DFT results

HfSiO4 (Imm2, No. 44), at 7.5 GPa; DFT-r2SCAN; reciprocal of the direction-averaged inverse hole effective mass 2.284 m_e
TiZrO4 (P21, No. 4), ε_[010] = +1.5%, uniaxial; DFT (LDA) (remark: doubtful); reciprocal of the direction-averaged inverse hole effective mass 1.433 m_e
Tl2BiAsSnS6 (P3); DFT (LDA); reciprocal of the direction-averaged inverse hole effective mass 0.865 m_e
BiAuAsBr (R3m, No. 160); PBE+D3(BJ); reciprocal of the direction-averaged inverse hole effective mass 0.523 m_e
Mg2PCl (P-6m2, No. 187); DFT-PBEsol (remark: doubtful); reciprocal of the direction-averaged inverse hole effective mass 0.623 m_e
TiSiO4 (C2, No. 5), +2% (001) biaxial strain; MS2 (remark: doubtful); reciprocal of the direction-averaged inverse hole effective mass 1.860 m_e
Zn3Mg2Se5 (R3m, No. 160); DFT (LDA); reciprocal of the direction-averaged inverse hole effective mass 0.309 m_e
SnSi5 (I-4m2, No. 119); LAK; reciprocal of the direction-averaged inverse hole effective mass 0.208 m_e
TiO2-II (Pbcn), +3% biaxial strain in the (010) plane, other dimensions held; vdW-DF-cx; reciprocal of the direction-averaged inverse hole effective mass 1.659 m_e; total energy per atom referenced to zero strain 28.84 meV/atom; mean in-plane normal stress in the tension-positive convention 14.26 GPa [experimental value: unstrained TiO2 (anatase, I41/amd): hole mass = 0.8 m_e]
GeSi3 (P3m1); GFN1-xTB (tight binding); reciprocal of the direction-averaged inverse hole effective mass 0.317 m_e
Mo4SSeTe6 (Pm, No. 6), uniaxially strained by +1.5% along [010], zero transverse strain; rev-vdW-DF2; reciprocal of the direction-averaged inverse hole effective mass 1.789 m_e; total energy per atom referenced to zero strain 2.095 meV/atom; σ (uniaxial, tension positive) 1.965 GPa
W2SeTe3 (P-3m1, No. 164); DFT (LDA); reciprocal of the direction-averaged inverse hole effective mass 0.673 m_e